crystal  symmetry  theory  calculated band gap [eV]
Cs2Au2Bi  P-3m1  HSE06 hybrid DFT  1.8
AgMnP2S6  C2  HSE06 hybrid DFT  0.5
zinc metagermanate ilmenite  -  DD-r2SCANH with spin-orbit coupling  5.6
Na₂CuCoF₆  P2₁/c, monoclinic  r2SCAN meta-GGA  0.6
molybdenum triselenide  Amm2, orthorhombic  r2SCAN+D4  0.0
NaHg₂TaF₆  Fm-3m, cubic  r2SCAN meta-GGA  3.1